DFT results

| compound | space group | system | measured | method | remark | result |
|---|---|---|---|---|---|---|
| BiTeBr | Pnma | - | BiTeBr (P3m1): band gap = 0.62 eV | HSE06 | - | calculated E_gap 1.8 eV |
| NaLuSiO₄ | Pnma, orthorhombic | - | - | r²SCAN | - | cell volume per atom 13 Å^3/atom |
| barium platinum antimonide BaPtSb | P6̄m2, hexagonal | - | - | r²SCAN, for the best-conducting or the mean polarisation | - | photon energy at which the interband ε2 reaches 1 for the best-conducting or the mean polarization 0.43 eV; Epl of the lowest plasmon mode (best-conducting or average polarization) 2.91 eV |
| radium zirconium tin oxide Ra₈ZrSn₃O₁₆ | Immm, orthorhombic | no spin | - | r²SCAN | - | enthalpy of formation -2.7 eV atom⁻¹ |
| K₂PtAt₆ | I4/mmm, tetragonal | - | - | r²SCAN with spin-orbit coupling | - | band gap calculated with r2SCAN including spin-orbit coupling 0.00 eV |
| LiCdPS₄ | I4̄, tetragonal | - | - | r²SCAN | without LO-TO splitting | top zone-centre optical mode 550 cm⁻¹ |
| Nb5Pd4P4 | I4/m | - | - | r²SCAN+rVV10 | - | degree of current spin polarization (negative when minority-spin dominated) 0.0 %; vF (rms) 3.09 10⁵ m/s; lowest plasma frequency ωp along any direction 2.59 eV; ρλ 23.6 10⁻¹⁶ Ω m²; resistivity times electron mean free path along the axis where the product is smallest 22.9 10⁻¹⁶ Ω m²; highest ρλ among the transport axes 24.0 10⁻¹⁶ Ω m² |
| Ca₃Co(CN)₃ | P6₃/m, hexagonal | - | - | HSE06 | - | calculated smallest direct gap 2.02 eV |
| Ge₂ClF₃ | P3̄m1, trigonal | - | - | r²SCAN+rVV10 | - | density 3.78 g/cm^3; cohesive energy per atom 3.86 eV atom⁻¹ |
| NbTe₄Br | C2/c, monoclinic | - | - | r²SCAN+D4 | - | DOS effective mass of electrons mde 1.88 m₀; smallest vertical gap to the next band up among states near the conduction band edge 0.81 eV; smallest principal value of the conduction-band effective mass tensor 0.31 m₀; effective electron mass mn* in the direction of largest mass 2.00 m₀; CB to CB+1 separation ΔE at the CBM k-point 1.25 eV; hole density-of-states effective mass 0.77 m₀ |
| LiBaTeF | P4/nmm, tetragonal | - | - | r²SCAN+rVV10 | - | static dielectric constant 10 |
| Ba₃TiGe₂O₉ | C2/c, monoclinic | - | - | r²SCAN+rVV10 | - | density 4.54 g/cm^3; formation energy ΔEcp relative to the most competing phases 48 meV atom⁻¹; cohesive energy per atom 5.83 eV atom⁻¹ |
| cesium indium oxide CsInO | R3m, rhombohedral | - | - | HSE06 | - | calculated E_gap 1.4 eV |
| lithium yttrium iridium iodide Li₃Y₄Ir₂I₆ | Pm, monoclinic | - | - | r²SCAN+rVV10 | - | cell volume per atom 29 Å^3/atom |
| MoPoO4(SeO3) | P3m1 | - | - | HSE06 | - | calculated E_gap 4.0 eV |
| Li-Mg-Pd-Al compound LiMgPdAl | P4/nmm, tetragonal | - | - | r²SCAN | - | cell volume per atom 15 Å^3/atom |